Simulation summary

| Crystal | Space group | System | Functional | Remark | Net moment [μB/atom] |
|---|---|---|---|---|---|
| MnSr₃Si₅O₁₄ | P321 | - | PBE+U | - | 0.22 |
| Rb3FeCo2F9 | P63/mmc | - | DFT (r2SCAN) | - | 0.40 |
| spinel V₃O₄ | - | - | DFT (LDA) | not the ground state | 0.24 |
| MnMgTe₂ | R3m | - | DFT-PBE | not the ground state | 1.25 |
| Li₂GeMn₃O₈ | Cmc2₁ | - | DFT (r2SCAN) | - | 0.00 |
| RuLaBa₂O₆ | R3̄ | - | DFT (LDA) | - | 0.29 |
| Fe₄InLiO₈ | F4̄3m | - | DFT-PBE | not the ground state; doubtful | 1.23 |
| NiCoFe₂B₄ | Pm | - | DFT (r2SCAN) | doubtful | 0.29 |
| NiMnP₂S₆ | C2 | - | rSCAN | - | 0.30 |
| FeSrOTe | Cmcm | - | PBE+U | - | 0.99 |
| FeSb2 | Pnnm | on the lattice of RuSb2 | DFT-PBE | - | 0.27 |
| V₃ZrN₄ | Cmmm | - | DFT-PBE | not the ground state; doubtful | 0.16 |
| TiCrAgS₄ | P2/m | fixed AgCrHfS₄ cell | DFT-PBEsol | - | 0.43 |
| MnCuSb | I4̄m2 | uniaxial strain ∥ [110]: +2% | DFT (LDA) | - | 0.00 |
| FeSb3 | Im-3 | on the lattice of RhSb3 | DFT (r2SCAN) | - | 0.25 |
| tetragonal perovskite VPbO₃ | - | collinear AFM, moments changing sign from one (001) plane to the next | hybrid DFT (HSE06) | - | 0.00 |